First-principles data

Compound, Symmetry, System, Method, Remark, Calculated band gap [eV]
SrBaS2O6, R-3, -, r²SCAN, doubtful: two programs disagree under PBEsol, 4.96
AlGe2Sb, I-42d, +1.6% biaxial strain in the (001) plane, HSE, -, 0.61
AgInC4N4, P-43m, at 6 GPa, B3PW91, -, 5.90
tetragonal SiS2, I-42d, +1% uniaxial strain along [100], MN12-SX, -, 4.20